Simulation summary

| compound | space group | system | functional | remark | γ_surf [J m-2] |
|---|---|---|---|---|---|
| SrAg₂GeS₄(001) surface | I222 | 11.4 Å film | optB88-vdW | doubtful: it includes the strain energy of another functional's geometry | 0.52 |
| Co₂AgSn₄(101̄1) surface | R3̄m | 7.1 Å film | r2SCAN+rVV10 | doubtful: it includes the strain energy of another functional's geometry | 1.13 |
| CuGa₂Te₄(101) surface | I4̄2m | 5.2 Å film | r2SCAN | - | 0.42 |
| NbW(010) surface | Cmmm | 11.3 Å film | HSE06 | doubtful: it includes the strain energy of another functional's geometry | 2.95 |
| CaLaS2 | P4/mmm | (110) surface, 11.5 Å film | PBEsol | - | 0.60 |
| BaAgZn₂(112̄0) surface | R3m | 6.7 Å film | r2SCAN+SOC | - | 0.64 |
| Ni₅Ge(110) surface | Cmme | 8.1 Å film | PBEsol | - | 1.97 |
| La₆CN₂(110) surface | P1̄ | 9.3 Å film | PBEsol | doubtful: the cells may differ in a second way, such as a distortion that only some of them made, so their differences needn't come from the stated change | 0.82 |